First-principles data

According to DFT (r2SCAN), tetragonal Rh2GaB2 [I4/mmm] has a Rh 4d partial density of states at the Fermi level per eV per Rh atom of 0.46, a Ga 4s partial density of states at the Fermi level per eV per Ga atom of 0.025, a Ga 4p partial density of states at the Fermi level per eV per Ga atom of 0.28 and a B 2p partial density of states at the Fermi level per eV per B atom of 0.11.